Computed values

| Formula | Space group | Functional | Result |
|---|---|---|---|
| ZnMgGeSiO6 | R3, #146 | rigid-ion Morse (force field) | isotropic shear modulus μ (Hill approximation) 89.88 GPa; Hill-averaged Young's modulus 234.4 GPa; elastic stiffness constant C11 390.5 GPa; elastic stiffness constant C12 163.5 GPa; elastic stiffness constant C13 91.21 GPa; elastic stiffness constant C33 339.1 GPa |
| Sc2Au2SnGe | P-4m2 | DFT-PBEsol | isotropic shear modulus μ (Hill approximation) 47.46 GPa; Hill-averaged Young's modulus 123.7 GPa; elastic stiffness constant C11 176.2 GPa; elastic stiffness constant C12 54.73 GPa |